First-principles data

## amorphous InGaZnO4 bearing 6.9 OH groups per square nanometer, O atom (bonded to O, and to O of the surface) of intact adsorbed O3, areal coverage of 0.86 per square nanometer
r²SCAN ΔSCF on r²SCAN+rVV10 geometries results
remark: its lab check passed, but had no case like this; one small patch, and a learned potential made the glass; the surface is metastable, as it has a lower form; a bond of the surface opens; less sure, as electrons probably drifted into a level that the hole pulls down
core-level O 1s binding energy (from the vacuum level of the adsorbate-free surface, calibrated to one measured line): 539.14 eV
core-level O 1s binding-energy shift (relative to the substrate's own line): 4.59 eV
final-state (screening) part of the O 1s shift (relative to the substrate's own line): 0.54 eV